Calculated properties

Formula & Space group & Case & Method & Remark & Result \\
\hline
In$_2$Ga$_2$As$_3$Sb & Pmm2, orthorhombic & substitutional Hg on the Ga site (next to 4 As), 1 out of 8 & r2SCAN meta-GGA & - & substitution energy 1.14 eV \\
V6IrAu & Pm-3 & - & r2SCAN+rVV10+SOC & - & density of states N(E) averaged over approximately E$_F$ ± 0.4 eV 0.998 states/eV per atom \\
In$_5$GaP$_6$ & P1, triclinic & substitutional Si on the P site (site 2 of 3), 1 out of 18 & vdW-DF2 & doubtful: it includes the strain energy of another functional's geometry & substitution energy 1.53 eV \\
Ti4Pt3NiGe4 & Amm2 & neutral Ge vacancy (next to 1 Ni, 3 Pt and 6 Ti), 24-atom cell & r2SCAN meta-GGA & doubtful & M$_{tot}$ per cell 0.281 Bohr magnetons; maximum spin magnetic moment on a single atom 0.079 Bohr magnetons \\
RaPbTeO$_6$(11$\bar{2}$0) surface & P312, trigonal & t$_{film}$ = 11.0 Å & r2SCAN meta-GGA & doubtful: the cell isn't fully relaxed & IP 7.09 eV \\
AgAlSTe & Cc, monoclinic & - & DFT (PBEsol) & - & orientationally averaged effective hole mass (harmonic average) 0.315 m0; G$_H$ 19.23 GPa; Hill-averaged Young's modulus 52.10 GPa; highest Γ-point phonon frequency of the simulation cell 415.0 cm⁻¹; ν (Hill average) 0.355; longitudinal wave speed c$_L$ in a polycrystal 4.170 km/s \\
Co$_7$NiB$_8$ & Pm, monoclinic & - & HSEsol & - & density of states N(E) averaged over approximately E$_F$ ± 0.4 eV 0.169 states/eV per atom \\
LaRuIn$_5$ & P4/mmm, tetragonal & neutral Ru-site vacancy, relative to the pure elements, supercell of 28 atoms & r2SCAN meta-GGA & - & E$_f$ 0.81 eV \\
LiCuAg$_2$Cl$_4$ & I$\bar{4}$2m, tetragonal & - & r2SCAN meta-GGA & - & electron effective mass 0.37 m0 \\
Ni$_2$ZnAl$_2$ & P4/mbm, tetragonal & substitutional Li on the Zn site, with 12.5% lithium & DFT-LDA & - & density of states N(E) averaged over approximately E$_F$ ± 0.4 eV 0.275 states/eV per atom \\
AuAg$_2$In(100) surface & I4/mmm, tetragonal & t$_{film}$ = 8.2 Å & TM & - & calculated band-gap energy 0.00 eV \\
In2Ga3P4As & Cm & - & HSE06 hybrid DFT & - & E$_{form}$ -0.41 eV atom⁻¹ \\